Computed values

| Compound | Symmetry | Case | Theory | Remark | Result | experiment |
|---|---|---|---|---|---|---|
| Ge2Sb2Te5 (GST225) | Cm, monoclinic | - | DFT (PBE) | - | enthalpy of formation -0.07 eV atom⁻¹ | Ge2Sb2Te5 (layered tetradymite-like, P-3m1): formation enthalpy -96.16 kJ/mol (298 K, silver-saturated, extrapolated from 455-505 K, EMF of galvanic cells) |
| Cs5RbCl6 | P-3m1, trigonal | neutral H in an interstitial position, 36-atom cell, from the pure elements | DFT (PBEsol) | - | formation energy E_f 2.24 eV | - |
| laitakarite (Bi4Se3) | R-3m | neutral Se vacancy (3-fold site), 28-atom cell, Se-rich | PBE+D3(BJ) | - | formation energy E_f 2.01 eV | - |
| Fe2NiAl3 | P-3m1, trigonal | - | DFT (r2SCAN) | doubtful | DOS near E_F (about ±0.4 eV) 0.406 states/eV per atom | - |